The (11-20) surface of Hf4AlC2Te (space group P-6m2) (8.4 Å film) was studied in r²SCAN, where its surface energy σ equals 1.85 J m-2.

The (10-10) surface of Au2Cu (space group P-62m) (13.0 Å film) was studied in PET-OMat-S (machine-learned potential), where its surface energy σ equals 0.94 J m-2.

the α-PbCl2-type MnF2 (001) surface (6.9 Å film) was studied in MACE-MPA-0 (machine-learned potential) (remark: not the ground state; doubtful: the cells may differ in a second way, such as a distortion that only some of them made, so their differences needn't come from the stated change), where its surface energy σ equals -0.11 J m-2.

the PtSeTe (010) surface (space group P2_1/m) (3.9 Å film) was studied in r²SCAN (remark: doubtful: it includes the strain energy of another functional's geometry), where its surface energy σ equals 0.62 J m-2.

the Rh3Co4 (11-20) surface (space group R-3m) (3.9 Å film) was studied in PET-OMat-S (machine-learned potential), where its surface energy σ equals 2.29 J m-2.

Within GGA-PBEsol, the CuSbS (010) surface (space group Pnma) (7.9 Å film) is found to have a surface energy σ of 0.44 J m-2.

Within GGA-PBEsol, the PdAuIn4 (101) surface (space group P4/mmm) (14.9 Å film) is found to have a surface energy σ of 0.79 J m-2.

Within GGA-PBEsol, the CsPdBr3 (110) surface (space group C2/c) (12.7 Å film) is found to have a surface energy σ of 0.11 J m-2.